Calculated properties

We ran RPBE on vacancy-mediated diffusion of substitutional Ru paired with a vacancy on the Al sublattice along the Σ3 (111)[1-10] symmetric tilt boundary of CsCl-type RhAl (remark: not checked against measurements; the defect's lowest form includes an antisite, and might come apart; a path might leave an antisite behind; not relaxed in its magnetic state; a lower path may exist) and found that its ΔEm ([1-10]) is 1.87 eV, its ΔEm ([11-2]) is 1.87 eV, its lowest-direction migration energy relative to bulk is -1.09 eV and its migration barrier in the easiest direction minus the bulk's, plus the segregation energy is -2.43 eV.
When Ni migration by the vacancy mechanism in Mo3Si (Pm-3n) (on Mo's site, paired with a vacancy of Mo) is calculated with PBEsol on r2SCAN geometries (remark: not checked against measurements; an upper bound; activation energies built on it missed their lab check), the 3D migration barrier is 2.07 eV and the highest transition-state energy among the impurity hops, referenced to the ground-state impurity–vacancy complex is 1.01 eV.
We ran PBEsol on r2SCAN geometries on vacancy-mediated Au diffusion in NbB₂ (niobium diboride) (P6/mmm, No. 191) (on the Nb sublattice, in a pair with one Nb vacancy) (remark: not checked against measurements; activation energies built on it missed their lab check) and found that its Em in the (001) plane is 5.92 eV, its upper bound on the migration barrier for three-dimensional diffusion is 8.25 eV and its highest transition-state energy among the impurity hops, referenced to the ground-state impurity–vacancy complex is 5.92 eV.
When vacancy-mediated Ca diffusion in Nb₂N (diniobium nitride) (P-31m, No. 162) (on the Nb sublattice, in a pair with one Nb vacancy) is calculated with RPBE on r2SCAN geometries (remark: not checked against measurements; activation energies built on it missed their lab check), the Em in the (001) plane is 3.39 eV, the upper bound on the migration barrier for three-dimensional diffusion is 3.66 eV and the highest transition-state energy among the impurity hops, referenced to the ground-state impurity–vacancy complex is 1.71 eV.
When diffusion of the pair of substitutional Mo and a vacancy on Ti sites along the (011) twin boundary in C54 TiSi2 (axes labelled shortest to longest as a, b, c) is calculated with PBEsol (remark: not checked against measurements), the ΔEm ([01-1]) is 4.44 eV.
We ran RPBE on diffusion of the pair of substitutional P and a vacancy on Ru sites along the Σ9 (221)[1-10] symmetric tilt grain boundary in CsCl-type RuAl (remark: not checked against measurements; the defect's lowest form includes an antisite, and might come apart; a path might leave an antisite behind) and found that its ΔEm ([1-10]) is 1.99 eV, its ΔEm ([11-4]) is 2.74 eV, its lowest-direction migration energy relative to bulk is -0.26 eV and its migration barrier in the easiest direction minus the bulk's, plus the segregation energy is -2.75 eV.
We ran PBEsol on r2SCAN geometries on diffusion of interstitial Pd in TiC (titanium carbide) (Fm-3m, No. 225) (remark: not checked against measurements) and found that its 3D migration barrier is 3.11 eV, its dissolution energy of Pd at the rate-limiting saddle point (reference: bulk palladium) is 9.51 eV, its true interstitial energy above the ground-state configuration on a host lattice site is 3.02 eV and its migration barrier for purely interstitial diffusion, without occupying a host lattice site is 0.46 eV.
We ran RPBE on r2SCAN geometries on Pd migration by the vacancy mechanism in WSi2 (I4/mmm) (on Si's site, paired with a vacancy of Si) (remark: not checked against measurements; activation energies built on it missed their lab check) and found that its Em in the (001) plane is 0.48 eV, its upper bound on the migration barrier for three-dimensional diffusion is 2.12 eV and its highest transition-state energy among the impurity hops, referenced to the ground-state impurity–vacancy complex is 0.19 eV.
We ran RPBE on r2SCAN geometries on vacancy-mediated Bi diffusion in MoSi₂ (molybdenum disilicide) (I4/mmm, No. 139) (on the Si sublattice, in a pair with one Si vacancy) (remark: not checked against measurements; activation energies built on it missed their lab check) and found that its Em in the (001) plane is 0.98 eV, its upper bound on the migration barrier for three-dimensional diffusion is 1.89 eV and its highest transition-state energy among the impurity hops, referenced to the ground-state impurity–vacancy complex is 0.36 eV.
We ran optB86b-vdW on r2SCAN geometries on vacancy-mediated Rh diffusion in NiSi₂ (nickel disilicide) (Fm-3m, No. 225) (on the Si sublattice, in a pair with one Si vacancy) (remark: not checked against measurements; a lower, disordered structure isn't counted; an upper bound; activation energies built on it missed their lab check) and found that its 3D migration barrier is 1.40 eV and its highest transition-state energy among the impurity hops, referenced to the ground-state impurity–vacancy complex is 0.39 eV.
We ran optB86b-vdW on r2SCAN geometries on Y migration by the vacancy mechanism in NiAl (Pm-3m) (on Al's site, paired with a vacancy of Al) (remark: not checked against measurements; activation energies built on it missed their lab check) and found that its 3D migration barrier is 2.21 eV and its highest transition-state energy among the impurity hops, referenced to the ground-state impurity–vacancy complex is 2.21 eV.
We ran RPBE on vacancy-mediated Cr diffusion on the Ag sublattice in Ag (silver) (Fm-3m, No. 225) (path: the lowest for long-range travel) and found that its migration energy is 0.66 eV.
We ran HSE06 on diffusion of interstitial He in rhombohedral lanthanum aluminate (path: the lowest for long-range travel, charge 0) (remark: not checked against measurements) and found that its migration energy is 0.91 eV.
When diffusion of the pair of substitutional P and a vacancy on Cu sites along the Σ5 (310)[001] symmetric tilt grain boundary in θ-CuAl2 is calculated with r²SCAN (remark: not checked against measurements; a path might leave an antisite behind; a lower path may exist), the ΔEm ([1-30]) is 2.45 eV, the lowest-direction migration energy relative to bulk is 0.11 eV and the migration barrier in the easiest direction minus the bulk's, plus the segregation energy is -0.55 eV.
We ran r²SCAN on Ge migration by the vacancy mechanism in IrO2 (P42/mnm) (on Ir's site, paired with a vacancy of Ir) (remark: not checked against measurements; activation energies built on it missed their lab check) and found that its migration barrier Em (∥ [1-10]) is 4.89 eV, its upper bound on the migration barrier for three-dimensional diffusion is 4.90 eV and its highest transition-state energy among the impurity hops, referenced to the ground-state impurity–vacancy complex is 3.37 eV.
We ran RPBE on diffusion of the pair of substitutional Sb and a vacancy on Si sites along the coherent interface of C54 TiSi2(001) with O-terminated α-quartz SiO2(0001) (coincidence cell of 1:1 surface cells, in-plane misorientation 0.1°, SiO₂ slab strained by -2.9% and -3.4%, a axis shortest and c axis longest) (remark: the same calculation in r2SCAN missed its lab check; an idealized interface) and found that its ΔEm ([110]) is 2.23 eV, its migration barrier in the plane, perpendicular to [110] is 2.23 eV, its lowest-direction migration energy relative to bulk is 1.33 eV and its migration barrier in the easiest direction minus the bulk's, plus the segregation energy is -1.38 eV.